gas-phase dissociative electron attachment e⁻ + SeMe(NHtBu) → Se(NHtBu) + CH3⁻ by PBE0-D3(BJ)//ωB97X-D3(BJ) (remark: not checked against measurements) -> thermochemical reaction threshold ΔE(0 K) 2.29 eV
gas-phase dissociative ionization e⁻ + BCl2(OPh) → BCl(OPh)⁺ + Cl + 2 e⁻ by CCSD(T)//ωB97X-D3(BJ) (remark: not checked against measurements) -> thermochemical reaction threshold ΔE(0 K) 11.69 eV
gas-phase dissociative ionization e⁻ + P(NH2)(NHtBu)2 → P(NHtBu)2⁺ + NH2 + 2 e⁻ by r2SCAN-D4//ωB97X-D3(BJ) (remark: not checked against measurements) -> thermochemical reaction threshold ΔE(0 K) 8.37 eV
gas-phase dissociative electron attachment e⁻ + AlCl2(iPr-amd) → AlCl2 + iPr-amd⁻, iPr-amd: N,N'-diisopropylacetamidinato by PBE0-D3(BJ)//ωB97X-D3(BJ) (remark: not checked against measurements) -> thermochemical reaction threshold ΔE(0 K) 3.52 eV
gas-phase dissociative ionization e⁻ + Cr(CO)4(SMe2) → Cr(CO)4 + Me2S⁺ + 2 e⁻ by B2GP-PLYP-D3(BJ)//ωB97X-D3(BJ) (remark: not checked against measurements) -> thermochemical reaction threshold ΔE(0 K) 10.35 eV
gas-phase dissociative ionization e⁻ + InCl2(iPr-amd) → InCl(iPr-amd)⁺ + Cl + 2 e⁻, iPr-amd: N,N'-diisopropylacetamidinato by ωB97M-V//ωB97X-D3(BJ) (remark: not checked against measurements) -> thermochemical reaction threshold ΔE(0 K) 10.32 eV
gas-phase ion-pair formation e⁻ + YCl2(NHtBu) → YCl2⁻ + NHtBu⁺ (rearranged) + e⁻ by B2GP-PLYP-D3(BJ)//ωB97X-D3(BJ) (remark: not checked against measurements) -> thermochemical reaction threshold ΔE(0 K) 7.50 eV
the gas-phase dissociative electron attachment e⁻ + IrCp(vtms) → Ir(vtms) + Cp⁻, vtms: vinyltrimethylsilane by r2SCAN-D4//ωB97X-D3(BJ) (remark: not checked against measurements) -> thermochemical reaction threshold ΔE(0 K) 2.46 eV